{"formula": "CaCuFeP2", "sg": "I-4m2", "xc": "vdW-DF2", "remark": "not the ground state; doubtful: it relaxed to a cell whose proportions differ from the given one's by over 8%", "heat of formation [eV/atom]": -0.5}
{"formula": "TaPt2S4Te2", "sg": "C2/m", "case": "+3% (001) biaxial strain", "xc": "DFT (PBEsol)", "volume per atom [Å³/atom]": 23}
{"formula": "C14 TaCo2", "sg": "P63/mmc", "case": "-0.5% biaxial strain in the (0001) plane", "xc": "DFT (PBEsol)", "electronic density of states near the Fermi level (within about 0.4 eV) [states/eV per atom]": 1.419, "strain energy per atom [meV per atom]": 1.043, "mean in-plane stress (negative in compression) [GPa]": -2.745}
{"formula": "La2TiScSe6", "sg": "Fm-3m", "case": "at 1 GPa", "xc": "MS2", "electronic density of states near the Fermi level (within about 0.2 eV) [states/eV per atom]": 0.429}
{"formula": "Co3Ni4Pt", "sg": "P2/m", "xc": "EAM (force field)", "min. optical phonon freq. at Γ (imag. as negative) [cm-1]": 104.2}
{"formula": "MgTiO3", "sg": "Cmcm", "case": "lattice parameters set to MgSiO3 values", "xc": "DFT (r2SCAN)", "calculated band gap Eg [eV]": 2.0, "experiment": "unstrained MgTiO3 (geikielite, R-3): band gap 3.7 eV"}
{"formula": "Mg2MnAs2O8", "sg": "P-1", "xc": "DFT (r2SCAN)", "total magnetic moment per atom [Bohr magnetons per atom]": 0.4}
{"formula": "Ge3SnSe2Te2", "sg": "P4mm", "case": "-0.8% uniaxial strain along [110]", "xc": "hybrid DFT (HSE06)", "average Poisson strain [%]": 0.034}